Within LDA, Mo₂B (P-31m, trigonal) is found to have an electronic DOS in a window of about ±0.4 eV centered on the Fermi energy of 0.521 states/eV per atom. MgHfPd₂ (Cmmm, orthorhombic) was studied in LDA (VWN), where its electronic DOS in a window of about ±0.4 eV centered on the Fermi energy equals 0.614 states/eV per atom. VCrB₄ (Pmmm, orthorhombic) was studied in r2SCAN+SOC, where its electronic DOS in a window of about ±0.4 eV centered on the Fermi energy equals 0.359 states/eV per atom, its maximum local spin moment equals 2.081 μ_B and its largest magnitude of the atomic orbital moment μL equals 0.012 μ_B. Within vdW-DF-cx, Ca₂La₄Co₃Ni (Cm, monoclinic) is found to have an electronic DOS in a window of about ±0.4 eV centered on the Fermi energy of 1.202 states/eV per atom. Within WC, HfFe2Pd9 (P-3m1) (remark: not the ground state) is found to have an electronic DOS in a window of about ±0.4 eV centered on the Fermi energy of 0.864 states/eV per atom, a spin polarisation of the electronic states near the Fermi level of -37.09 % and a maximum local spin moment of 3.397 μ_B. Within HISS, CaPd₂As₂P₂ (Immm, orthorhombic) is found to have an electronic DOS in a window of about ±0.4 eV centered on the Fermi energy of 0.103 states/eV per atom and a maximum zone-centre vibrational frequency of the computational cell of 462.7 cm⁻¹. SrCaZn4Bi4 (C2/m) was studied in PBEsol, where its electronic DOS in a window of about ±0.4 eV centered on the Fermi energy equals 0.100 states/eV per atom, its maximum zone-centre vibrational frequency of the computational cell equals 160.9 cm⁻¹ and its mixing energy relative to CaZn₂Bi₂ and SrZn₂Bi₂ in the P-3m1 structure equals 2.981 meV per atom. Within r2SCAN+rVV10, Hf2Ti2Al3 (P6/mmm) is found to have an electronic DOS in a window of about ±0.4 eV centered on the Fermi energy of 0.534 states/eV per atom.